DFT results

r2SCAN+U gives KNa2CrO4 (No. 121) a formation enthalpy of -1.98 eV atom⁻¹.
DFT-r2SCAN gives breathing pyrochlore LiInCr4S8 a cell volume per atom of 18.9 Å³/atom.
r2SCAN+rVV10 predicts that SrGa2S4 (Cccm) has a crystallographic density D_x of 3.60 g/cm^3, a ΔE vs. competing phases of 15 meV atom⁻¹ and a cohesive energy of 4.26 eV atom⁻¹.
DFT-r2SCAN gives Zr2TiN (No. 166) a cell volume per atom of 17.0 Å³/atom.
DFT-HSE06 predicts that Rb3AgNb4(PO4)8 (No. 1) has a cell volume per atom of 16.6 Å³/atom.
r2SCAN+rVV10 predicts that NaSrBi2 (No. 129) has a cell volume per atom of 33.7 Å³/atom.
DFT-HSE06 gives Ne63Cl (No. 225) a theoretical E_gap of 0.00 eV.
DFT-r2SCAN predicts that the (100) surface of Zn2HfO4 (No. 91) has a VBM depth below vacuum of 6.18 eV.
PET-MAD, by classical dynamics gives scheelite-type hafnium germanate (element: O, temperature: 1200, vacancies: 2) (remark: an upper limit) a log₁₀ D*(O) (value or upper bound, 1200 K, 2% O vacancies, uMLIP MD) of -8.16 cm²/s and a log₁₀ O-ion conductivity (or upper bound) at 1200 K with 2% O vacancies from MD with a universal interatomic potential of -2.36 S/cm.
DFT-r2SCAN gives the (001) surface of Ti8C2N3 (No. 12) a γ_surf of 2.52 J m⁻².
DFT-HSE06 gives Tl2Ti4SbO4(PO4)5 (No. 5) a theoretical smallest direct gap of 4.13 eV, a theoretical E_g^SOC of 4.13 eV, a crystallographic density D_x of 4.38 g/cm^3 and a ΔE vs. competing phases of 32 meV atom⁻¹.
DFT-r2SCAN gives RbC4N5 (No. 14) a modulus of rigidity of 6 GPa and a modulus of elasticity of 15 GPa.
r2SCAN+U gives a neutral vacant Ni site in LiNi3O4 (No. 12) a net moment change per monovacancy (ΔM_vac) of 0.00 μB.
DFT-HSE06 gives HgInAsSe (No. 160) a theoretical smallest direct gap of 0.20 eV and a theoretical E_g^SOC of 0.08 eV.
DFT-r2SCAN predicts that Ba18Sr35MgO54 (No. 1) has a cell volume per atom of 18.4 Å³/atom.
r2SCAN+U predicts that Ca24Co5CrO36 (No. 147) has a bulk modulus K of 124 GPa.